| compound | space group | case | functional | remark | result |
|---|---|---|---|---|---|
| NiSi₂ | No. 225 | off-stoichiometric, +0.2 at.% Ni | r2SCAN + dilute-defect thermodynamics | this method missed its lab check on diffusion in compounds; which defect holds an off-stoichiometry is unsure | Q_eff (E_f + Em) for diffusion via Ni vacancies at 300 °C 3.76 eV; Q_eff (E_f + Em) for diffusion via Si vacancies at 300 °C 1.55 eV; Q_eff (300 °C, Ni antisite-vacancy pair, formation + migration) 1.88 eV; Q_eff for diffusion via divacancies at 300 °C, E_f + Em 3.37 eV; Ea = E_f + Em for diffusion by the Ni interstitial mechanism at 300 °C, effective value 3.65 eV; Ea = E_f + Em for diffusion by the Si interstitial mechanism at 300 °C, effective value 5.10 eV |
| Al₃Ni | No. 62 | off-stoichiometric, +0.2 at.% Ni | RPBE + dilute-defect thermodynamics | the same calculation in r2SCAN missed its lab check on diffusion in compounds; a lower path may exist | effective diffusion activation energy, Ni vacancy mechanism, c direction, 300 °C, including vacancy formation and migration 4.08 eV; Ea = E_f + Em for diffusion along [001] mediated by Al antisite-vacancy pairs at 300 °C, effective value 6.62 eV; Ea = E_f + Em for diffusion along [001] mediated by Ni antisite-vacancy pairs at 300 °C, effective value 1.99 eV |
| Ni₂Si | No. 62 | off-stoichiometric, +0.2 at.% Si | r2SCAN + dilute-defect thermodynamics | this method missed its lab check on diffusion in compounds | Q_eff for Ni vacancy-mediated diffusion, ∥ b, 300 °C (E_f + Em) 1.00 eV; Q_eff for Si vacancy-mediated diffusion, ∥ b, 300 °C (E_f + Em) 4.72 eV; apparent b-axis diffusion activation energy at 300 °C, Ni antisite–vacancy complex mechanism, formation plus migration 7.25 eV; apparent b-axis diffusion activation energy at 300 °C, Si antisite–vacancy complex mechanism, formation plus migration 1.00 eV; effective activation energy for diffusion via Ni interstitials along the b axis at 300 °C (formation + migration) 4.47 eV; effective activation energy for diffusion via Si interstitials along the b axis at 300 °C (formation + migration) 3.42 eV |
| NiSi | No. 62 | off-stoichiometric, +0.2 at.% Ni | PBEsol + dilute-defect thermodynamics | the same calculation in r2SCAN missed its lab check on diffusion in compounds; a lower path may exist | effective diffusion activation energy, Ni vacancy mechanism, c direction, 300 °C, including vacancy formation and migration 4.67 eV; Ea = E_f + Em for diffusion along [001] mediated by Ni antisite-vacancy pairs at 300 °C, effective value 2.49 eV; Ea = E_f + Em for diffusion along [001] mediated by Si antisite-vacancy pairs at 300 °C, effective value 8.31 eV; Q_eff for c-axis diffusion via divacancies at 300 °C, E_f + Em 3.53 eV |